Calculated properties

crystal, symmetry, system, method, remark, result
Ga₂GeNi₃, P-3m1, -, DFT-r2SCAN, -, density 8.895 g/cm³; mean distance to the nearest neighbour 2.482 Å; lattice constant a 4.087 Å; lattice constant c 5.009 Å; mean distance from the Ge site to its 8 nearest neighbours 2.487 Å
Ag₂Cl₆InTl, R-3, -, DFT (LDA), -, volume 26.0 Å³ per atom
AlRh₂Zn, Fm-3m, +1% strain applied along the [001] axis, DFT-HSE06, without LO-TO splitting, top optical phonon 299 cm⁻¹
CuHg₇, Fmmm, -, DFT (LDA), -, density of states within about 0.2 eV of the Fermi level 0.314 states/eV per atom
body-centered cubic W, -, +1% strain applied along the [111] axis, DFT-PBEsol, -, "resistivity times mean free path, ρλ (in the basal plane) 7.874 10⁻¹⁶ Ω m²; resistivity times mean free path, ρλ (along c) 8.059 10⁻¹⁶ Ω m²; energy relative to the unstrained cell 1.703 meV/atom; uniaxial stress, positive in tension 3.585 GPa"
cubic perovskite MoO₃Pb, -, -, PET-OMat-S (machine-learned potential), -, highest zone-centre vibration of the computed cell 734.5 cm⁻¹
LaRh₂Zn₃, P6/mmm, +1% strain applied along the [1-100] axis, PET-MAD-S 1.6 (machine-learned potential), without LO-TO splitting, top optical phonon 237 cm⁻¹
CoO₆PbRu, P312, P = 2 GPa, DFT-PBEsol, -, lowest optical phonon at the zone centre (negative if imaginary) 69.19 cm⁻¹